crystal	system	functional	remark	initial-state Zn 1s core-level binding energy shift relative to the Zn average in the defect-free film [eV]	Zn 1s BE shift (initial state only, same atom, defective minus pristine) [eV]
low-density amorphous InGaZnO4 (4.75 g/cm³)	Zn atom (bonded to 4 O; 2.82 Å from the defect) at an O vacancy holding one H (charge +1; as H on metal; the missing O was bonded to 1 Ga and 2 Zn; nearest metals Ga at 1.8 Å, Zn at 2.1 Å, Zn at 2.8 Å, In at 3.1 Å and Ga at 3.7 Å)	DFT (r2SCAN)	not checked against measurements; a learned potential made the glass; without the cell's charged background, about 0.2 eV higher per unit of positive charge; with the core hole its sign may differ	-0.01	0.45
amorphous In-Zn-O with In:Zn = 1:2	Zn atom (bonded to 4 O; 3.90 Å from the defect) at an O vacancy holding two H (charge 0; as two H on metals; the missing O was bonded to 4 In; nearest metals In at 2.3 Å, In at 2.6 Å, In at 2.6 Å, In at 2.8 Å and Zn at 3.0 Å)	DFT (r2SCAN)	not checked against measurements; a learned potential made the glass; with the core hole its sign may differ	0.12	0.01
amorphous In-Zn-O with In:Zn = 1:3	Zn atom (bonded to 4 O; 2.62 Å from the defect) at interstitial H (charge +1; as a hydroxyl; nearest metals Zn at 2.5 Å, Zn at 2.5 Å, Zn at 2.6 Å, Zn at 2.6 Å and Zn at 2.6 Å)	DFT (r2SCAN)	not checked against measurements; a learned potential made the glass; includes a lasting rearrangement of the glass; without the cell's charged background, about 0.2 eV higher per unit of positive charge; with the core hole its sign may differ	-0.05	0.22
amorphous oxide with a metal composition of In:Ga:Zn = 4:2:3	Zn atom (bonded to 4 O; 3.03 Å from the defect) at an O vacancy holding one H (charge +1; as H on metal; the missing O was bonded to 1 In, 1 Ga and 1 Zn; nearest metals Ga at 1.9 Å, Zn at 2.3 Å, In at 2.6 Å, Zn at 3.0 Å and In at 3.5 Å)	DFT (r2SCAN)	not checked against measurements; a learned potential made the glass; without the cell's charged background, about 0.2 eV higher per unit of positive charge; with the core hole its sign may differ	0.57	0.19
amorphous In-Ga-Zn oxide (In:Ga:Zn = 3:1:2)	Zn atom (bonded to 4 O; 3.01 Å from the defect) at an O vacancy holding one H (charge -1; as H on metal; the missing O was bonded to 3 In and 1 Zn; nearest metals Zn at 1.7 Å, In at 2.1 Å, In at 2.4 Å, In at 2.5 Å and In at 3.5 Å)	DFT (r2SCAN)	not checked against measurements; a learned potential made the glass; it may ionize in a larger cell; metals trap two of the electrons, and in HSE06 such forms are almost never as stable as charge +1; without the cell's charged background, about 0.2 eV higher per unit of positive charge; with the core hole its sign may differ	0.15	0.00
amorphous oxide with a metal composition of In:Ga:Zn = 1:3:2	Zn atom (bonded to 3 O and 1 H; to 3 O without the defect; 1.69 Å from the defect) at interstitial H (charge -1; as H on metal; nearest metals Zn at 1.7 Å, Zn at 1.7 Å, Zn at 2.4 Å, Zn at 3.1 Å and In at 3.1 Å)	DFT (r2SCAN)	not checked against measurements; a learned potential made the glass; usually not the lowest form at this charge; without the cell's charged background, about 0.2 eV higher per unit of positive charge; with the core hole its sign may differ	0.41	-0.25
amorphous In-Ga-Zn oxide (In:Ga:Zn = 1:2:1)	Zn atom (bonded to 4 O; to 5 O without the defect; 2.51 Å from the defect) at an O vacancy holding one H (charge -1; as H on metal; the missing O was bonded to 1 In, 2 Ga and 1 Zn; nearest metals Ga at 1.8 Å, In at 2.0 Å, In at 2.2 Å, Zn at 2.5 Å and In at 3.2 Å)	DFT (r2SCAN)	not checked against measurements; a learned potential made the glass; the structure isn't a minimum in HSE06; metals trap two of the electrons, and in HSE06 such forms are almost never as stable as charge +1; without the cell's charged background, about 0.2 eV higher per unit of positive charge; with the core hole its sign may differ	0.00	-0.28
amorphous oxide with a metal composition of In:Ga:Zn = 2:1:2	Zn atom (bonded to 4 O; 3.59 Å from the defect) at interstitial H (charge -1; as H on metal; nearest metals Zn at 1.7 Å, In at 1.8 Å, In at 2.4 Å, In at 3.1 Å and Zn at 3.6 Å)	DFT (r2SCAN)	not checked against measurements; a learned potential made the glass; usually not the lowest form at this charge; without the cell's charged background, about 0.2 eV higher per unit of positive charge; with the core hole its sign may differ	-0.56	-0.10
amorphous In-Ga-Zn oxide (In:Ga:Zn = 2:1:1)	Zn atom (bonded to 4 O; 3.51 Å from the defect) at an O vacancy holding one H (charge -1; as H on metal; the missing O was bonded to 1 In, 1 Ga and 2 Zn; nearest metals In at 1.8 Å, Zn at 2.0 Å, Zn at 2.3 Å, Ga at 2.7 Å and Ga at 3.5 Å)	DFT (r2SCAN)	not checked against measurements; a learned potential made the glass; it may ionize in a larger cell; metals trap two of the electrons, and in HSE06 such forms are almost never as stable as charge +1; without the cell's charged background, about 0.2 eV higher per unit of positive charge; with the core hole its sign may differ	-0.01	-0.02
amorphous In-Zn-O with In:Zn = 1:1	Zn atom (bonded to 4 O; 3.23 Å from the defect) at interstitial H (charge +1; as a hydroxyl; nearest metals In at 2.5 Å, In at 2.6 Å, In at 2.9 Å, In at 3.2 Å and Zn at 3.2 Å)	DFT (r2SCAN)	not checked against measurements; a learned potential made the glass; includes a lasting rearrangement of the glass; without the cell's charged background, about 0.2 eV higher per unit of positive charge; with the core hole its sign may differ	0.11	0.15
amorphous oxide with a metal composition of In:Ga:Zn = 1:1:4	Zn atom (neighbours O at 1.97, 1.98 and 2.02 Å; H at 1.63 Å; nearest metal Zn at 2.63 Å; 1.63 Å from the defect) at an O vacancy holding two H (charge 0; as two H on metals; the missing O was bonded to 1 In and 3 Zn; nearest metals Zn at 1.9 Å, Zn at 2.1 Å, Zn at 2.3 Å, In at 2.6 Å and Zn at 3.1 Å)	DFT (r2SCAN)	not checked against measurements; a learned potential made the glass; with the core hole its sign may differ	0.66	0.44
amorphous Ga-Zn-O with Ga:Zn = 1:2	Zn atom (neighbours O at 1.94, 1.97, 2.03 and 2.15 Å; nearest metal Zn at 2.72 Å; 3.2 Å from the defect) at an O vacancy (charge +2; the missing O was bonded to 4 Zn; nearest metals Zn at 2.2 Å, Zn at 2.6 Å, Zn at 3.0 Å, Ga at 3.1 Å and Zn at 3.2 Å)	DFT (r2SCAN)	not checked against measurements; a learned potential made the glass; without the cell's charged background, about 0.2 eV higher per unit of positive charge; with the core hole its sign may differ	0.12	-0.58